Formula & Space group & Method & Crystallographic density D$_{x}$ [g/cm3] & Energy above the convex hull of competing phases [meV/atom] & E$_{coh}$ per atom [eV atom⁻¹] & D(E$_{F}$) [per eV per atom] \\
\hline
Mo$_{7}$Tc & Im-3m, No. 229 & r2SCAN meta-GGA & 10.33 & 17 & 5.68 & 0.71 \\